Relaxed structures from a DFT study of these cases:
- tricarbonyl(trimethylenemethane)ruthenium adsorbed on a full inhibitor layer of aniline (bound by aniline → aniline*; 1.3 per nm²) on bare Ir(111)
- the reaction Ru(tmm)(CO)3 → C7H5O3Ru* + H* (by C-H scission; Ru(tmm)(CO)3 = tricarbonyl(trimethylenemethane)ruthenium) at a full inhibitor layer of aniline (bound by aniline → aniline*; 1.3 per nm²) on bare Ir(111)
- tricarbonyl(trimethylenemethane)ruthenium adsorbed on a full inhibitor layer of aniline (bound by aniline → aniline*; 1.3 per nm²), less one molecule per cell, on bare Ir(111)
- the reaction Ru(tmm)(CO)3 → C7H5O3Ru* + H* (by C-H scission; Ru(tmm)(CO)3 = tricarbonyl(trimethylenemethane)ruthenium) at a full inhibitor layer of aniline (bound by aniline → aniline*; 1.3 per nm²), less one molecule per cell, on bare Ir(111)

They can include metastable forms and reference structures, such as a clean host or a free molecule. Learned potentials proposed many of the starting structures, and made any amorphous part.

A slab (C19H20Ir100N2O3Ru), relaxed in r2SCAN+rVV10 with the first 50 atoms held:
145
Lattice="13.5546 0 0 -6.7773 11.7386 0 0 0 27.5" pbc="T T F"
Ir 0 1.565 6
Ir 2.711 1.565 6
Ir 5.422 1.565 6
Ir 8.133 1.565 6
Ir 10.844 1.565 6
Ir -1.355 3.913 6
Ir 1.356 3.913 6
Ir 4.066 3.913 6
Ir 6.777 3.913 6
Ir 9.488 3.913 6
Ir -2.711 6.261 6
Ir 0 6.261 6
Ir 2.711 6.261 6
Ir 5.422 6.261 6
Ir 8.133 6.261 6
Ir -4.066 8.608 6
Ir -1.355 8.608 6
Ir 1.356 8.608 6
Ir 4.066 8.608 6
Ir 6.777 8.608 6
Ir -5.422 10.956 6
Ir -2.711 10.956 6
Ir 0 10.956 6
Ir 2.711 10.956 6
Ir 5.422 10.956 6
Ir 1.355 0.783 8.213
Ir 4.066 0.783 8.213
Ir 6.777 0.783 8.213
Ir 9.488 0.783 8.213
Ir 12.199 0.783 8.213
Ir 0 3.13 8.213
Ir 2.711 3.13 8.213
Ir 5.422 3.13 8.213
Ir 8.133 3.13 8.213
Ir 10.844 3.13 8.213
Ir -1.356 5.478 8.213
Ir 1.355 5.478 8.213
Ir 4.066 5.478 8.213
Ir 6.777 5.478 8.213
Ir 9.488 5.478 8.213
Ir -2.711 7.826 8.213
Ir 0 7.826 8.213
Ir 2.711 7.826 8.213
Ir 5.422 7.826 8.213
Ir 8.133 7.826 8.213
Ir -4.066 10.174 8.213
Ir -1.355 10.174 8.213
Ir 1.355 10.174 8.213
Ir 4.066 10.174 8.213
Ir 6.777 10.174 8.213
Ir 8.12 9.396 10.344
Ir 2.711 0.017 10.382
Ir 5.439 0.002 10.422
Ir 13.535 0.011 10.423
Ir -1.339 2.345 10.422
Ir 6.78 2.325 10.421
Ir 9.5 2.335 10.412
Ir 1.354 2.363 10.396
Ir 4.07 2.352 10.408
Ir -2.701 4.705 10.418
Ir 0.006 4.702 10.425
Ir 2.719 4.693 10.395
Ir 5.417 4.68 10.402
Ir 8.135 4.681 10.377
Ir -4.057 7.03 10.382
Ir -1.346 7.035 10.389
Ir 1.353 7.044 10.398
Ir 4.065 7.049 10.387
Ir 6.777 7.041 10.367
Ir -2.699 9.39 10.374
Ir 0.011 9.382 10.413
Ir 2.713 9.372 10.421
Ir 5.406 9.403 10.413
Ir 1.352 11.721 10.43
Ir 4.067 11.727 10.413
Ir 2.743 6.277 12.52
Ir 5.457 6.272 12.537
Ir 8.108 6.261 12.546
Ir -4.124 8.625 12.511
Ir 6.799 8.587 12.528
Ir -5.421 10.913 12.517
Ir -2.748 10.946 12.513
Ir 2.703 1.518 12.624
Ir 8.12 1.545 12.613
Ir 10.839 1.546 12.564
Ir 0.004 1.567 12.636
Ir 6.834 3.921 12.551
Ir 1.378 3.952 12.609
Ir -2.764 6.302 12.62
Ir 0.013 6.268 12.602
Ir -1.432 8.625 12.614
Ir 2.714 10.945 12.556
Ir 5.403 1.559 12.712
Ir -1.341 3.898 12.666
Ir 9.46 3.892 12.677
Ir 4.136 3.978 12.698
Ir 1.399 8.602 12.708
Ir 4.096 8.592 12.676
Ir -0.019 10.932 12.72
Ir 5.453 10.954 12.857
C 10.842 4.063 14.117
C 2.04 2.136 14.605
C 2.036 3.605 14.636
C -0.135 6.957 14.631
C -1.372 7.752 14.61
C 3.217 1.322 14.71
N 0.714 1.577 14.717
C 4.583 1.911 14.719
C 3.393 4.177 14.73
N -2.558 6.942 14.702
C 1.064 7.79 14.736
C -1.419 9.181 14.7
C -0.193 10.017 14.719
Ru 10.27 0.327 14.799
C 4.582 3.385 14.757
C 4.258 8.58 14.793
C 1.043 9.214 14.764
H 6.691 9.604 14.819
H -3.393 7.471 14.941
C 5.93 10.395 14.883
H 0.735 0.611 15.027
H 5.079 7.879 14.993
H -2.348 9.639 15.032
H 3.106 0.303 15.071
H 5.491 3.855 15.118
H 3.466 5.197 15.095
H 1.943 7.271 15.096
H 1.916 9.733 15.132
H 0.112 2.125 15.331
H 1.304 4.037 15.325
O 10.844 4.235 15.303
H -2.461 6.118 15.305
H -0.165 6.09 15.296
H 3.371 8.199 15.284
H 5.287 1.439 15.405
C 4.659 9.873 15.366
H -0.222 10.853 15.418
H 6.294 11.204 15.518
C 8.717 0.849 15.636
C 11.29 1.423 15.883
O 7.776 1.178 16.227
C 3.943 10.513 16.391
O 11.986 2.001 16.608
H 3.061 10.014 16.779
H 4.498 11.067 17.138

A slab (C19H20Ir100N2O3Ru), relaxed in r2SCAN+rVV10 with the first 50 atoms held:
145
Lattice="13.5546 0 0 -6.7773 11.7386 0 0 0 27.5" pbc="T T F"
Ir 0 1.565 6
Ir 2.711 1.565 6
Ir 5.422 1.565 6
Ir 8.133 1.565 6
Ir 10.844 1.565 6
Ir -1.355 3.913 6
Ir 1.356 3.913 6
Ir 4.066 3.913 6
Ir 6.777 3.913 6
Ir 9.488 3.913 6
Ir -2.711 6.261 6
Ir 0 6.261 6
Ir 2.711 6.261 6
Ir 5.422 6.261 6
Ir 8.133 6.261 6
Ir -4.066 8.608 6
Ir -1.355 8.608 6
Ir 1.356 8.608 6
Ir 4.066 8.608 6
Ir 6.777 8.608 6
Ir -5.422 10.956 6
Ir -2.711 10.956 6
Ir 0 10.956 6
Ir 2.711 10.956 6
Ir 5.422 10.956 6
Ir 1.355 0.783 8.213
Ir 4.066 0.783 8.213
Ir 6.777 0.783 8.213
Ir 9.488 0.783 8.213
Ir 12.199 0.783 8.213
Ir 0 3.13 8.213
Ir 2.711 3.13 8.213
Ir 5.422 3.13 8.213
Ir 8.133 3.13 8.213
Ir 10.844 3.13 8.213
Ir -1.356 5.478 8.213
Ir 1.355 5.478 8.213
Ir 4.066 5.478 8.213
Ir 6.777 5.478 8.213
Ir 9.488 5.478 8.213
Ir -2.711 7.826 8.213
Ir 0 7.826 8.213
Ir 2.711 7.826 8.213
Ir 5.422 7.826 8.213
Ir 8.133 7.826 8.213
Ir -4.066 10.174 8.213
Ir -1.355 10.174 8.213
Ir 1.355 10.174 8.213
Ir 4.066 10.174 8.213
Ir 6.777 10.174 8.213
Ir -0.004 0.022 10.39
Ir 2.711 0.011 10.386
Ir 5.431 0.003 10.424
Ir 8.118 0.001 10.429
Ir 10.834 0.012 10.404
Ir 6.773 2.333 10.432
Ir 9.488 2.345 10.443
Ir -1.346 2.35 10.442
Ir 1.361 2.361 10.394
Ir 4.066 2.35 10.409
Ir -2.702 4.7 10.438
Ir 0.01 4.7 10.419
Ir 2.717 4.691 10.397
Ir 5.414 4.681 10.402
Ir 8.141 4.678 10.405
Ir -4.049 7.026 10.392
Ir -1.341 7.038 10.393
Ir 1.354 7.048 10.397
Ir 4.064 7.041 10.367
Ir 6.781 7.036 10.372
Ir -2.698 9.383 10.387
Ir 0.005 9.385 10.409
Ir 2.697 9.389 10.402
Ir 5.42 9.398 10.373
Ir 8.129 9.387 10.352
Ir 6.789 3.949 12.541
Ir 2.759 6.294 12.524
Ir -4.123 8.618 12.528
Ir 4.102 8.616 12.55
Ir -5.442 10.9 12.529
Ir -2.75 10.935 12.517
Ir 2.744 10.953 12.542
Ir -0.011 1.548 12.628
Ir 2.684 1.502 12.632
Ir 8.098 1.546 12.638
Ir -1.329 3.93 12.56
Ir 1.372 3.944 12.619
Ir -2.733 6.263 12.632
Ir 0.034 6.263 12.624
Ir 5.447 6.292 12.553
Ir 8.114 6.279 12.553
Ir -1.423 8.619 12.633
Ir 6.773 8.609 12.555
Ir 5.425 10.932 12.553
Ir 5.375 1.559 12.701
Ir 10.856 1.55 12.652
Ir 9.479 3.938 12.654
Ir 4.12 3.985 12.715
Ir 1.439 8.621 12.714
Ir -0.03 10.922 12.702
C 2.011 2.072 14.61
C 1.994 3.546 14.639
C 0.001 7.002 14.642
C -1.267 7.754 14.613
C 3.203 1.28 14.71
N 0.684 1.491 14.728
C 4.563 1.887 14.716
C 3.344 4.136 14.742
N -2.433 6.893 14.731
C 1.186 7.878 14.744
C -1.359 9.182 14.711
C -0.153 10.057 14.717
C 10.721 1.617 14.795
C 4.543 3.363 14.767
C 9.473 3.789 14.795
C 1.115 9.302 14.767
C 8.199 1.617 14.854
C 9.459 2.336 14.949
H 0.704 0.511 15
H -3.273 7.399 15.004
H 3.112 0.256 15.063
H 8.197 0.551 15.064
H 7.284 2.163 15.066
H 3.398 5.153 15.117
H 2.095 7.418 15.119
H -2.292 9.614 15.062
H 1.983 9.832 15.146
H 10.715 0.593 15.161
H 11.561 2.189 15.188
H 5.434 3.85 15.151
H 10.391 4.227 15.187
H 8.587 4.297 15.168
H 1.261 3.973 15.33
H 0.005 6.155 15.335
H 5.251 1.417 15.423
H 0.095 2.02 15.368
H -2.268 6.119 15.37
H -0.216 10.886 15.427
Ru 8.818 1.921 17.159
C 9.296 0.095 17.474
C 7.485 3.247 17.495
O 6.582 3.889 17.809
O 2.619 10.733 17.798
C 9.741 2.435 18.662
O 10.375 2.785 19.557

A slab (C19H20Ir100N2O3Ru), relaxed in r2SCAN+rVV10 with the first 50 atoms held:
145
Lattice="13.5546 0 0 -6.7773 11.7386 0 0 0 27.5" pbc="T T F"
Ir 0 1.565 6
Ir 2.711 1.565 6
Ir 5.422 1.565 6
Ir 8.133 1.565 6
Ir 10.844 1.565 6
Ir -1.355 3.913 6
Ir 1.356 3.913 6
Ir 4.066 3.913 6
Ir 6.777 3.913 6
Ir 9.488 3.913 6
Ir -2.711 6.261 6
Ir 0 6.261 6
Ir 2.711 6.261 6
Ir 5.422 6.261 6
Ir 8.133 6.261 6
Ir -4.066 8.608 6
Ir -1.355 8.608 6
Ir 1.356 8.608 6
Ir 4.066 8.608 6
Ir 6.777 8.608 6
Ir -5.422 10.956 6
Ir -2.711 10.956 6
Ir 0 10.956 6
Ir 2.711 10.956 6
Ir 5.422 10.956 6
Ir 1.355 0.783 8.213
Ir 4.066 0.783 8.213
Ir 6.777 0.783 8.213
Ir 9.488 0.783 8.213
Ir 12.199 0.783 8.213
Ir 0 3.13 8.213
Ir 2.711 3.13 8.213
Ir 5.422 3.13 8.213
Ir 8.133 3.13 8.213
Ir 10.844 3.13 8.213
Ir -1.356 5.478 8.213
Ir 1.355 5.478 8.213
Ir 4.066 5.478 8.213
Ir 6.777 5.478 8.213
Ir 9.488 5.478 8.213
Ir -2.711 7.826 8.213
Ir 0 7.826 8.213
Ir 2.711 7.826 8.213
Ir 5.422 7.826 8.213
Ir 8.133 7.826 8.213
Ir -4.066 10.174 8.213
Ir -1.355 10.174 8.213
Ir 1.355 10.174 8.213
Ir 4.066 10.174 8.213
Ir 6.777 10.174 8.213
Ir 0 0.019 10.394
Ir 2.712 0.012 10.389
Ir 5.428 0.002 10.425
Ir 10.833 0 10.388
Ir 6.766 2.338 10.405
Ir 9.484 2.346 10.4
Ir -1.339 2.351 10.425
Ir 1.363 2.362 10.394
Ir 4.065 2.351 10.414
Ir -2.704 4.705 10.437
Ir 0.013 4.703 10.42
Ir 2.716 4.691 10.399
Ir 5.411 4.682 10.408
Ir 8.138 4.682 10.406
Ir -4.05 7.027 10.395
Ir -1.341 7.039 10.395
Ir 1.353 7.047 10.398
Ir 4.065 7.042 10.372
Ir 6.78 7.037 10.374
Ir -2.698 9.383 10.389
Ir 0.005 9.385 10.414
Ir 2.694 9.383 10.405
Ir 5.42 9.394 10.373
Ir 8.129 9.389 10.353
Ir 1.339 11.731 10.405
Ir 2.759 6.295 12.526
Ir -4.124 8.618 12.531
Ir -5.444 10.903 12.532
Ir -2.75 10.937 12.521
Ir 2.685 1.503 12.633
Ir 8.104 1.547 12.571
Ir -0.027 1.551 12.641
Ir 10.835 1.559 12.562
Ir -1.339 3.908 12.56
Ir 1.37 3.942 12.618
Ir 6.801 3.923 12.553
Ir -2.734 6.26 12.627
Ir 0.032 6.263 12.621
Ir 5.449 6.294 12.555
Ir 8.114 6.273 12.554
Ir -1.42 8.623 12.634
Ir 4.104 8.619 12.551
Ir 6.773 8.612 12.558
Ir 5.411 10.945 12.56
Ir 2.737 10.985 12.552
Ir 5.397 1.563 12.721
Ir 9.468 3.895 12.666
Ir 4.123 3.983 12.713
Ir 1.439 8.627 12.713
Ir -0.013 10.942 12.721
C 2.003 2.08 14.615
C 1.989 3.553 14.642
C 0 6.997 14.644
C -1.266 7.75 14.615
C 3.196 1.288 14.715
N 0.675 1.505 14.737
C 4.555 1.896 14.721
C 3.337 4.143 14.741
N -2.434 6.892 14.734
C 1.187 7.87 14.745
C -1.353 9.18 14.714
C -0.145 10.052 14.722
C 4.535 3.371 14.766
C 1.121 9.295 14.769
C 9.61 3.984 14.897
H 10.697 4.085 14.897
H 0.691 0.526 15.016
H -3.271 7.406 15
H 3.104 0.264 15.068
H 10.935 1.628 15.123
H 5.434 3.853 15.134
H 3.391 5.163 15.109
H 2.096 7.406 15.112
H -2.286 9.614 15.066
H 1.99 9.828 15.139
H 9.064 4.881 15.179
H 1.252 3.981 15.327
H 0.003 6.146 15.332
H 5.258 1.43 15.413
H 0.093 2.041 15.378
H -2.279 6.121 15.382
H -0.199 10.891 15.418
C 9.121 2.756 15.51
C 10.019 1.664 15.714
H 9.613 0.693 15.978
C 8.017 2.809 16.406
H 7.379 3.685 16.395
H 7.551 1.881 16.72
Ru 10.019 3.099 17.414
O -0.485 3.194 17.416
C -1.639 3.212 17.467
C 9.576 4.664 18.442
C 9.776 1.81 18.761
O 9.298 5.582 19.071
O 9.656 1.03 19.594

A slab (C19H20Ir100N2O3Ru), relaxed in r2SCAN+rVV10 with the first 50 atoms held:
145
Lattice="13.5546 0 0 -6.7773 11.7386 0 0 0 27.5" pbc="T T F"
Ir 0 1.565 6
Ir 2.711 1.565 6
Ir 5.422 1.565 6
Ir 8.133 1.565 6
Ir 10.844 1.565 6
Ir -1.355 3.913 6
Ir 1.356 3.913 6
Ir 4.066 3.913 6
Ir 6.777 3.913 6
Ir 9.488 3.913 6
Ir -2.711 6.261 6
Ir 0 6.261 6
Ir 2.711 6.261 6
Ir 5.422 6.261 6
Ir 8.133 6.261 6
Ir -4.066 8.608 6
Ir -1.355 8.608 6
Ir 1.356 8.608 6
Ir 4.066 8.608 6
Ir 6.777 8.608 6
Ir -5.422 10.956 6
Ir -2.711 10.956 6
Ir 0 10.956 6
Ir 2.711 10.956 6
Ir 5.422 10.956 6
Ir 1.355 0.783 8.213
Ir 4.066 0.783 8.213
Ir 6.777 0.783 8.213
Ir 9.488 0.783 8.213
Ir 12.199 0.783 8.213
Ir 0 3.13 8.213
Ir 2.711 3.13 8.213
Ir 5.422 3.13 8.213
Ir 8.133 3.13 8.213
Ir 10.844 3.13 8.213
Ir -1.356 5.478 8.213
Ir 1.355 5.478 8.213
Ir 4.066 5.478 8.213
Ir 6.777 5.478 8.213
Ir 9.488 5.478 8.213
Ir -2.711 7.826 8.213
Ir 0 7.826 8.213
Ir 2.711 7.826 8.213
Ir 5.422 7.826 8.213
Ir 8.133 7.826 8.213
Ir -4.066 10.174 8.213
Ir -1.355 10.174 8.213
Ir 1.355 10.174 8.213
Ir 4.066 10.174 8.213
Ir 6.777 10.174 8.213
Ir 0 0.017 10.394
Ir 2.712 0.012 10.39
Ir 5.428 0.002 10.426
Ir 10.834 -0.001 10.392
Ir -1.336 2.349 10.425
Ir 6.762 2.335 10.407
Ir 9.484 2.342 10.394
Ir 1.362 2.361 10.396
Ir 4.064 2.35 10.415
Ir -2.698 4.711 10.421
Ir 0.012 4.701 10.429
Ir 2.715 4.691 10.399
Ir 5.41 4.681 10.408
Ir 8.129 4.686 10.392
Ir -4.051 7.031 10.395
Ir -1.341 7.039 10.396
Ir 1.353 7.047 10.399
Ir 4.066 7.042 10.373
Ir 6.779 7.039 10.375
Ir -2.698 9.383 10.391
Ir 0.004 9.385 10.416
Ir 2.694 9.386 10.41
Ir 5.42 9.395 10.376
Ir 8.129 9.388 10.355
Ir 1.337 11.728 10.406
Ir 2.761 6.295 12.526
Ir -4.124 8.615 12.533
Ir -5.445 10.901 12.534
Ir -2.749 10.935 12.523
Ir 2.685 1.503 12.633
Ir -0.029 1.552 12.633
Ir 8.118 1.559 12.576
Ir 10.826 1.569 12.574
Ir -1.365 3.908 12.569
Ir 1.373 3.941 12.614
Ir 6.811 3.926 12.553
Ir 9.483 3.895 12.571
Ir -2.739 6.241 12.635
Ir 0.033 6.263 12.619
Ir 5.452 6.292 12.556
Ir 8.119 6.26 12.56
Ir -1.423 8.616 12.634
Ir 4.104 8.618 12.553
Ir 6.775 8.61 12.56
Ir 5.412 10.947 12.563
Ir 2.74 10.987 12.555
Ir 5.397 1.562 12.723
Ir 4.123 3.981 12.714
Ir 1.439 8.628 12.716
Ir -0.018 10.94 12.72
C 1.993 2.087 14.614
C 1.986 3.56 14.641
C 0.007 6.989 14.644
C -1.265 7.732 14.616
C 3.183 1.29 14.716
N 0.66 1.52 14.724
C 4.546 1.893 14.725
C 3.337 4.145 14.741
N -2.424 6.86 14.729
C 1.188 7.87 14.745
C -1.363 9.161 14.715
C -0.16 10.042 14.723
C 4.534 3.368 14.77
C 1.111 9.295 14.771
H 0.659 0.548 15.022
H -3.267 7.348 15.023
H 3.087 0.265 15.067
H 9.027 1.764 15.133
H 5.434 3.845 15.142
H 3.395 5.166 15.106
H 2.101 7.411 15.113
H -2.299 9.589 15.066
H 1.977 9.836 15.14
H 8.552 4.198 15.159
H 0.05 2.081 15.315
H 1.247 3.994 15.32
H -2.246 6.059 15.33
H 0.015 6.135 15.328
H 5.248 1.424 15.417
H -0.222 10.885 15.414
C 8.56 1.696 16.112
C 8.118 4.072 16.147
O -1.415 3.59 16.199
H 8.382 0.695 16.49
H 7.587 4.929 16.547
C 7.721 2.762 16.563
C 11.134 3.389 16.725
Ru 9.487 3.077 17.623
C 7.297 2.665 17.926
H 7.092 1.685 18.341
H 6.753 3.492 18.364
C 10.133 1.708 18.796
C 9.614 4.547 18.841
O 10.487 0.863 19.482
O 9.651 5.442 19.555

A slab (C19H20Ir100N2O3Ru), relaxed in r2SCAN+rVV10 with the first 50 atoms held:
145
Lattice="13.5546 0 0 -6.7773 11.7386 0 0 0 27.5" pbc="T T F"
Ir 0 1.565 6
Ir 2.711 1.565 6
Ir 5.422 1.565 6
Ir 8.133 1.565 6
Ir 10.844 1.565 6
Ir -1.355 3.913 6
Ir 1.356 3.913 6
Ir 4.066 3.913 6
Ir 6.777 3.913 6
Ir 9.488 3.913 6
Ir -2.711 6.261 6
Ir 0 6.261 6
Ir 2.711 6.261 6
Ir 5.422 6.261 6
Ir 8.133 6.261 6
Ir -4.066 8.608 6
Ir -1.355 8.608 6
Ir 1.356 8.608 6
Ir 4.066 8.608 6
Ir 6.777 8.608 6
Ir -5.422 10.956 6
Ir -2.711 10.956 6
Ir 0 10.956 6
Ir 2.711 10.956 6
Ir 5.422 10.956 6
Ir 1.355 0.783 8.213
Ir 4.066 0.783 8.213
Ir 6.777 0.783 8.213
Ir 9.488 0.783 8.213
Ir 12.199 0.783 8.213
Ir 0 3.13 8.213
Ir 2.711 3.13 8.213
Ir 5.422 3.13 8.213
Ir 8.133 3.13 8.213
Ir 10.844 3.13 8.213
Ir -1.356 5.478 8.213
Ir 1.355 5.478 8.213
Ir 4.066 5.478 8.213
Ir 6.777 5.478 8.213
Ir 9.488 5.478 8.213
Ir -2.711 7.826 8.213
Ir 0 7.826 8.213
Ir 2.711 7.826 8.213
Ir 5.422 7.826 8.213
Ir 8.133 7.826 8.213
Ir -4.066 10.174 8.213
Ir -1.355 10.174 8.213
Ir 1.355 10.174 8.213
Ir 4.066 10.174 8.213
Ir 6.777 10.174 8.213
Ir 2.716 0.013 10.375
Ir 5.441 0.006 10.415
Ir 13.538 0.01 10.407
Ir -1.349 2.342 10.437
Ir 6.776 2.333 10.402
Ir 9.495 2.338 10.406
Ir 1.356 2.362 10.392
Ir 4.071 2.356 10.404
Ir -2.701 4.705 10.42
Ir 0.007 4.703 10.425
Ir 2.718 4.691 10.393
Ir 5.419 4.69 10.404
Ir 8.134 4.695 10.384
Ir -4.062 7.035 10.389
Ir -1.346 7.034 10.39
Ir 1.352 7.046 10.396
Ir 4.069 7.047 10.381
Ir 6.779 7.048 10.377
Ir -2.701 9.386 10.383
Ir 0.011 9.383 10.413
Ir 2.707 9.39 10.439
Ir 5.417 9.384 10.413
Ir 8.12 9.39 10.352
Ir 1.35 11.724 10.414
Ir 4.061 11.735 10.414
Ir 6.83 3.914 12.548
Ir 2.737 6.273 12.516
Ir 5.444 6.27 12.536
Ir -4.088 8.641 12.533
Ir -5.376 10.956 12.492
Ir -2.73 10.954 12.511
Ir 2.714 1.525 12.628
Ir 10.828 1.524 12.607
Ir 0.017 1.566 12.631
Ir 8.091 1.551 12.578
Ir 1.379 3.948 12.608
Ir 8.106 6.24 12.572
Ir -2.745 6.289 12.612
Ir 0.018 6.265 12.604
Ir -1.425 8.624 12.617
Ir 4.061 8.563 12.644
Ir 2.722 10.966 12.589
Ir 5.41 1.565 12.718
Ir -1.34 3.892 12.667
Ir 9.461 3.887 12.675
Ir 4.138 3.981 12.703
Ir 1.395 8.609 12.717
Ir 6.755 8.632 12.714
Ir -0.01 10.938 12.723
Ir 5.465 10.951 12.696
H 8.133 7.828 13.633
C 10.839 3.972 14.126
C 6.292 9.871 14.306
C 2.043 2.122 14.609
C 2.034 3.594 14.637
C -0.095 6.954 14.636
C -1.345 7.729 14.614
C 3.223 1.316 14.713
N 0.71 1.573 14.72
C 4.587 1.912 14.722
C 3.388 4.172 14.733
N -2.517 6.897 14.703
C 1.093 7.807 14.742
C 4.267 8.509 14.741
C -1.414 9.158 14.704
C -0.199 10.012 14.724
C 4.579 3.386 14.761
C 1.048 9.231 14.777
Ru 10.831 0.076 14.851
H 7.139 10.31 14.85
H -3.354 7.408 14.97
H 4.798 7.576 14.973
H -2.349 9.602 15.037
H 3.12 0.294 15.069
H 0.692 0.619 15.07
H 5.486 3.861 15.123
H 3.453 5.193 15.099
H 1.985 7.309 15.102
C 5.136 9.624 15.158
H 1.914 9.761 15.155
H 0.115 2.159 15.302
H 1.302 4.024 15.327
O 10.852 4.132 15.312
H -2.397 6.067 15.292
H -0.112 6.089 15.303
H 3.338 8.52 15.3
H 5.292 1.442 15.409
H -0.24 10.855 15.414
C 9.226 0.389 15.692
C 11.602 1.274 16.01
O 8.225 0.621 16.224
C 4.917 10.333 16.348
O 12.082 1.978 16.797
H 5.759 10.819 16.832
H 4.143 9.983 17.021

A slab (C13H13Ir100NO3Ru), relaxed in r2SCAN+rVV10 with the first 50 atoms held:
131
Lattice="13.5546 0 0 -6.7773 11.7386 0 0 0 25" pbc="T T F"
Ir 0 1.565 6
Ir 2.711 1.565 6
Ir 5.422 1.565 6
Ir 8.133 1.565 6
Ir 10.844 1.565 6
Ir -1.355 3.913 6
Ir 1.356 3.913 6
Ir 4.066 3.913 6
Ir 6.777 3.913 6
Ir 9.488 3.913 6
Ir -2.711 6.261 6
Ir 0 6.261 6
Ir 2.711 6.261 6
Ir 5.422 6.261 6
Ir 8.133 6.261 6
Ir -4.066 8.608 6
Ir -1.355 8.608 6
Ir 1.356 8.608 6
Ir 4.066 8.608 6
Ir 6.777 8.608 6
Ir -5.422 10.956 6
Ir -2.711 10.956 6
Ir 0 10.956 6
Ir 2.711 10.956 6
Ir 5.422 10.956 6
Ir 1.355 0.783 8.213
Ir 4.066 0.783 8.213
Ir 6.777 0.783 8.213
Ir 9.488 0.783 8.213
Ir 12.199 0.783 8.213
Ir 0 3.13 8.213
Ir 2.711 3.13 8.213
Ir 5.422 3.13 8.213
Ir 8.133 3.13 8.213
Ir 10.844 3.13 8.213
Ir -1.356 5.478 8.213
Ir 1.355 5.478 8.213
Ir 4.066 5.478 8.213
Ir 6.777 5.478 8.213
Ir 9.488 5.478 8.213
Ir -2.711 7.826 8.213
Ir 0 7.826 8.213
Ir 2.711 7.826 8.213
Ir 5.422 7.826 8.213
Ir 8.133 7.826 8.213
Ir -4.066 10.174 8.213
Ir -1.355 10.174 8.213
Ir 1.355 10.174 8.213
Ir 4.066 10.174 8.213
Ir 6.777 10.174 8.213
Ir 0.005 0.02 10.41
Ir 5.412 0 10.4
Ir 10.85 0.005 10.389
Ir 4.059 2.348 10.413
Ir 6.759 2.333 10.396
Ir 9.492 2.346 10.388
Ir 1.357 2.358 10.407
Ir -2.698 4.697 10.401
Ir 0.01 4.692 10.421
Ir 2.715 4.684 10.402
Ir 5.41 4.681 10.404
Ir 8.128 4.685 10.386
Ir -1.354 7.016 10.419
Ir 4.072 7.037 10.373
Ir 6.803 7.026 10.409
Ir -4.055 7.06 10.389
Ir 1.359 7.058 10.361
Ir -5.409 9.383 10.39
Ir -2.698 9.374 10.425
Ir -0.018 9.383 10.406
Ir 2.709 9.392 10.38
Ir 5.432 9.395 10.376
Ir -4.065 11.736 10.399
Ir 1.346 11.731 10.387
Ir -1.336 2.375 10.469
Ir 9.482 3.816 12.53
Ir 6.793 3.895 12.542
Ir 0.106 6.248 12.539
Ir 2.712 6.321 12.537
Ir 5.411 6.289 12.549
Ir 1.393 8.634 12.544
Ir -5.45 10.909 12.54
Ir -2.697 10.919 12.548
Ir -0.018 1.535 12.644
Ir 2.695 1.489 12.631
Ir 8.114 1.535 12.566
Ir 10.809 1.544 12.578
Ir 1.386 3.937 12.615
Ir -2.87 6.205 12.603
Ir 8.064 6.272 12.602
Ir 4.074 8.621 12.557
Ir 6.746 8.614 12.554
Ir 5.405 10.935 12.566
Ir 0.006 10.96 12.566
Ir 2.717 10.959 12.563
Ir 5.396 1.547 12.729
Ir 4.119 3.976 12.702
Ir -4.077 8.625 12.684
Ir -1.321 8.604 12.754
Ir -1.368 3.954 12.852
C 9.493 5.933 14.405
H 8.317 6.104 14.408
C 1.985 2.089 14.628
Ru -1.221 6.526 14.644
C 3.168 1.282 14.72
N 0.647 1.54 14.736
C 4.533 1.881 14.727
C 2 3.558 14.65
C 3.349 4.139 14.746
C -1.104 8.62 14.747
C 4.536 3.353 14.773
C -1.3 4.352 14.813
C -4.014 8.375 14.806
H 9.6 4.943 14.857
H 3.075 0.26 15.078
H 0.632 0.582 15.074
H 5.442 3.821 15.142
H 3.402 5.159 15.112
H 8.487 8.422 15.111
C -3.505 7.03 15.213
H 0.022 2.133 15.293
H 1.267 4.006 15.32
H -3.482 9.189 15.294
H 5.238 1.392 15.398
O -0.981 9.413 15.605
O -1.208 3.661 15.778
C 0.193 6.47 15.854
C -2.729 6.743 16.341
O 1.104 6.405 16.556
H -2.771 5.755 16.785
H -2.443 7.556 16.997
